* silver gold chloride Ag3AuCl4 (I4/mmm): PBE theoretical band gap 0.00 eV
* h-BN (P6_3/mmc), (0001) plane strained biaxially by -3%: LDA (remark: doubtful) hole mass (harmonic mean over directions) 0.858 m_e